[HSE06+D3(BJ)] C6Br6 [P21/c]: computed direct gap Eg,dir = 3.346 eV, hole conductivity effective mass (directional harmonic mean) = 1.313 mₑ
[r2SCAN] Ga₂Cd₂O₅ [R3m]: computed direct gap Eg,dir = 0.356 eV
[B1WC] ZnHg₃Mg₂S₆ [P3m1]: computed direct gap Eg,dir = 1.498 eV
[HSE12] AlIrNbLi [F4̄3m]: computed direct gap Eg,dir = 1.809 eV, hole conductivity effective mass (directional harmonic mean) = 0.266 mₑ
[r2SCAN+D3(BJ)] InLuS₃ [Cmc2₁], on the lattice of ScInS3: computed direct gap Eg,dir = 2.353 eV
[SCAN] Cs3Na3Sb2 [P3m1], on the lattice of Cs3Na3Bi2: computed direct gap Eg,dir = 0.378 eV
[DD-RSH-CAM] Al₂Mg₂Se₅ [P3̄m1], at 2 GPa: computed direct gap Eg,dir = 2.696 eV
[evGW0@r2SCAN] C8H7NO2 [P21], at 1 GPa: computed direct gap Eg,dir = 4.846 eV